| Crystal | Symmetry | Case | Method | Computed band gap [eV] |
|---|---|---|---|---|
| L11 PtCu | R-3m | +0.5% biaxial strain in the (0001) plane | GGA-PBE | 0.00 |
| Cd2HgTe3 | I-4m2 | - | HSE06@PBE | 0.88 |